LDA gives a cell of 16 MgO formula units in the NaCl structure with 4 Be substituting for Mg (one quasi-random cell, (001) film at +1% biaxial strain, space group P1, pseudocubic axes a ≤ b, single domain at 0 K and fixed strain) (remark: the same calculation in r2SCAN+rVV10 missed its lab check; r2SCAN+rVV10 misses the rise in permittivity seen in real (Be,Mg)O films) a smallest principal component of the static permittivity tensor of 8.75, an intermediate principal static relative permittivity of 9.43 and a static dielectric constant ε_s (largest principal component) of 11.6.

GGA-PBEsol predicts that Ruddlesden-Popper Sr3Hf2O7 ((001) film at +2% biaxial strain, space group Cmc21, the ideal Ruddlesden-Popper cell's axes a ≤ b, single domain at 0 K and fixed strain) (remark: not checked against measurements; the cell is polar, so this may be a frozen ferroelectric's response) has a smallest principal component of the static permittivity tensor of 16.7, an intermediate principal static relative permittivity of 27.8 and a static dielectric constant ε_s (largest principal component) of 49.7.

LDA predicts that rutile TiO2 with 7 Ti replaced by Sn in a supercell of 8 formula units (one quasi-random cell, stress-free, space group Immm, the ideal rutile cell's axes a ≤ b, single domain at 0 K and fixed strain) (remark: the same calculation in r2SCAN+rVV10 missed its lab check; undoped rutile TiO2 comes out much too soft) has a smallest principal component of the static permittivity tensor of 13.8, an intermediate principal static relative permittivity of 16.8 and a static dielectric constant ε_s (largest principal component) of 18.3.

LDA predicts that rutile-structured TiO2 with 2 lanthanum substituted for titanium and 2 interstitially incorporated lithium per 8 formula units (lowest arrangement found, stress-free, space group Ima2, the ideal rutile cell's axes a ≤ b, single domain at 0 K and fixed strain) (remark: the same calculation in r2SCAN+rVV10 missed its lab check; the cell is polar, so this may be a frozen ferroelectric's response; undoped rutile TiO2 comes out much too soft) has a smallest principal component of the static permittivity tensor of 20.8, an intermediate principal static relative permittivity of 29.1 and a static dielectric constant ε_s (largest principal component) of 46.3.

GGA-PBEsol gives rutile TiO2 with 2 Al_Ti and 1 V_O per 16-f.u. cell (most stable of the arrangements considered, (101) epilayer, +2% equibiaxial strain, symmetry P1, directions of the ideal rutile lattice, one domain at 0 K, strain held constant) (remark: the same calculation in r2SCAN+rVV10 missed its lab check; the rutile cell can't hold a distortion that may lower it; for one orientation of the dopants; the cell is polar, so this may be a frozen ferroelectric's response; undoped rutile TiO2 comes out much too soft) a smallest principal component of the static permittivity tensor of 65.1, an intermediate principal static relative permittivity of 93.4 and a static dielectric constant ε_s (largest principal component) of 164.

r2SCAN+rVV10 with PBEsol's Born charges and ε∞ gives SrTiO3 (perovskite, 4 f.u. cell, 1 Cd in place of Sr) (stress-free, space group Cm, pseudocubic axes a ≤ b ≤ c, single domain at 0 K and fixed strain) (remark: this method missed its lab check; a very soft mode makes the permittivity uncertain along one axis; functionals disagree over twofold along one direction; functionals disagree on how polar it is; the cell is polar, so this may be a frozen ferroelectric's response; omits the quantum motion that keeps real SrTiO3 non-polar) a smallest principal component of the static permittivity tensor of 128, an intermediate principal static relative permittivity of 227 and a static dielectric constant ε_s (largest principal component) of 2490.

GGA-PBEsol gives perovskite SrTiO3 with 1 Hf for Ti in 4 formula units ((111) film at 0% biaxial strain, space group P1, pseudocubic axes a ≤ b ≤ c, single domain at 0 K and fixed strain) (remark: the same calculation in r2SCAN+rVV10 missed its lab check; for one orientation of the dopants; the cell is polar, so this may be a frozen ferroelectric's response; omits the quantum motion that keeps real SrTiO3 non-polar) a smallest principal component of the static permittivity tensor of 51.6, an intermediate principal static relative permittivity of 92.3 and a static dielectric constant ε_s (largest principal component) of 117.

GGA-PBEsol predicts that a SrTiO3–BaTiO3 perovskite superlattice with (110) orientation (1 and 1 cation planes in turn, stress-free, space group Pm, pseudocubic axes a ≤ b, single domain at 0 K and fixed strain) (remark: the same calculation in r2SCAN+rVV10 missed its lab check; the cell is polar, so this may be a frozen ferroelectric's response; omits the quantum motion that keeps real SrTiO3 non-polar) has a smallest principal component of the static permittivity tensor of 57.6, an intermediate principal static relative permittivity of 108 and a static dielectric constant ε_s (largest principal component) of 282.

LDA predicts that rutile TiO2 with 2 Al_Ti and 1 V_O per 8-f.u. cell (coherent (101) epitaxy on IrO2, most stable of the configurations tested, P1, ideal rutile setting, single-domain state at 0 K, strain held fixed) (remark: the same calculation in r2SCAN+rVV10 missed its lab check; undoped rutile TiO2 comes out much too soft) has a smallest principal component of the static permittivity tensor of 28.1, an intermediate principal static relative permittivity of 35.6 and a static dielectric constant ε_s (largest principal component) of 69.8.

LDA predicts that RP-structured Ca4Zr3O10 (stress-free, space group P21/c, the ideal Ruddlesden-Popper cell's axes a ≤ b, single domain at 0 K and fixed strain) (remark: the Ruddlesden-Popper cell can't hold tilts that may lower it) has a smallest principal component of the static permittivity tensor of 22.2, an intermediate principal static relative permittivity of 25.9 and a static dielectric constant ε_s (largest principal component) of 26.9.

GGA-PBEsol predicts that a cell of 16 MgO formula units in the NaCl structure with 4 Be substituting for Mg (one quasi-random cell, (001) film clamped to the lattice of TiN, space group P1, pseudocubic axes a ≤ b, single domain at 0 K and fixed strain) (remark: the same calculation in r2SCAN+rVV10 missed its lab check; r2SCAN+rVV10 misses the rise in permittivity seen in real (Be,Mg)O films) has a smallest principal component of the static permittivity tensor of 9.30, an intermediate principal static relative permittivity of 9.78 and a static dielectric constant ε_s (largest principal component) of 11.9.

r2SCAN+rVV10 with PBEsol's Born charges and ε∞ predicts that rutile-structured TiO2 ((101) film at -0.5% biaxial strain, space group P21/c, the ideal rutile cell's axes, single domain at 0 K and fixed strain) (remark: this method missed its lab check; functionals disagree over twofold along one direction; undoped rutile TiO2 comes out much too soft) has a smallest principal component of the static permittivity tensor of 223, an intermediate principal static relative permittivity of 223 and a static dielectric constant ε_s (largest principal component) of 366.